formula  symmetry  system  theory  remark  result
Sc4InB2N7  R-3m  P = 4.5 GPa  DFT-PBEsol  -  mean density of states in a window of roughly ±0.4 eV centred on E_F 0.102 states/eV per atom
SrNiPdGaSi  Pma2  -  DFT-r2SCAN  -  mean density of states in a window of roughly ±0.4 eV centred on E_F 0.578 states/eV per atom
MgHf4TiNi6  Imm2  -  DFT-PBEsol  -  mean density of states in a window of roughly ±0.4 eV centred on E_F 0.791 states/eV per atom
Hf4FeZn3  P4/mmm  ferromagnetic (001) sheets with alternating magnetization  DFT-PBEsol  -  mean density of states in a window of roughly ±0.4 eV centred on E_F 0.545 states/eV per atom; highest spin moment of any atom 0.838 Bohr magnetons; ΔE relative to the FM-initialized calculation 3.84 meV per Fe atom
Y6As5S  C2/m  under biaxial strain of +3% in the (001) plane, other dimensions fixed  DFT-PBEsol  -  mean density of states in a window of roughly ±0.4 eV centred on E_F 0.178 states/eV per atom; strain energy 23.45 meV per atom; direction-averaged in-plane stress σ_ip (positive for tension) 5.279 GPa
In4Sn4Bi3Sb  P-43m  -  MS-B86bl  doubtful  mean density of states in a window of roughly ±0.4 eV centred on E_F 0.319 states/eV per atom
Ti3Nb2V2N7  R3m  -  DFT (LDA)  -  mean density of states in a window of roughly ±0.4 eV centred on E_F 0.589 states/eV per atom
In3Al3P5Sb  P3m1  -1.5% isotropic strain within the (10-10) plane  DFT-HSE06  -  mean density of states in a window of roughly ±0.4 eV centred on E_F 0.042 states/eV per atom
ZrTaCSn  P3m1  -  DFT-r2SCAN  -  mean density of states in a window of roughly ±0.4 eV centred on E_F 0.437 states/eV per atom
BaCa2Ag3O6  C2/m  same cell size and shape as BaSr2Ag3O6  DFT (LDA)  -  mean density of states in a window of roughly ±0.4 eV centred on E_F 0.184 states/eV per atom
Cu9Zn2Ge  P4/mmm  -  DFT-r2SCAN  -  mean density of states in a window of roughly ±0.4 eV centred on E_F 0.261 states/eV per atom
LiMgRh8Zn2Ga4  I4/mmm  -  DFT-r2SCAN  -  mean density of states in a window of roughly ±0.4 eV centred on E_F 0.363 states/eV per atom
Nb3VPt8  Immm  -  TM  -  mean density of states in a window of roughly ±0.4 eV centred on E_F 0.547 states/eV per atom
WRe3P6Sb2  Cm  -  OFR2  -  mean density of states in a window of roughly ±0.4 eV centred on E_F 0.326 states/eV per atom
Y2V2O7  Fd-3m  P = 1.5 GPa  DFT-PBEsol  doubtful  mean density of states in a window of roughly ±0.4 eV centred on E_F 0.477 states/eV per atom
Fe2Ga2O5  P-3m1  without spin polarization  DFT-r2SCAN  -  mean density of states in a window of roughly ±0.4 eV centred on E_F 0.906 states/eV per atom